DFT results

[r2SCAN + spin-orbit coupling] YNbN2 in P63/mmc, electrons (remark: The undoped crystal's own electrons and holes change the coefficient by 10 μV/K or more up to 10¹⁹ per cm³ at 300 K, up to 10¹⁹ at 600 K and up to 10²⁰ at 900 K, and the second set's often at heavier doping and lower temperature too. Those values, of which some even have their sign reversed, hang on the gap, and on giving electrons and holes the same relaxation time. r2SCAN usually makes a gap too narrow. HSE06 gives these bands a gap of 0.35 eV): highest power factor over relaxation time (600 K) = 29 ×10¹⁰ W/(m K² s)
[r2SCAN with HSE06 band edges] titanite (CaTiSiO5) in C2/c, substitutional Nb impurity at the Ti site (remark: further charges may be stable): transition level below conduction band (+1/0) = 0.71 eV
[r2SCAN meta-GGA] monolayer WSe2 with an Al0.8Si0.2N1.07 overlayer (remark: a learned potential made the glass; this method failed its lab check): insulator density = 3.137 g/cm³, insulator's optical permittivity = 4.447
[r2SCAN+rVV10] rhombohedral Cs3Ho3US8 in R-3m: sizes of spin moments without 4f moments (with spin-orbit coupling, U) = 1.77 μB